DFT results

1. Cs$_2$SnBr$_3$ClI$_2$ in Fmm2: DFT-LDA formation enthalpy -1.52 eV/atom
2. ordered TlI$_{0.5}$Cl$_{0.5}$ in Amm2, -0.5% equibiaxial strain in (001): HSE computed E$_{gap}$ 2.26 eV
3. LaMg2Zn2 in I4/mmm: r²SCAN D$_{calc}$ 4.601 g/cm3, mean nearest-neighbour distance 2.787 angstrom, unit-cell parameter a 4.375 angstrom, unit cell dimension c 12.00 angstrom, La-site bond length averaged over the 16 nearest neighbours 3.525 angstrom
4. MgCdGe$_2$As$_4$ in I-4: PET-OMat-S (machine-learned potential) (remark: without LO-TO splitting) highest Γ-point phonon frequency 278 cm⁻¹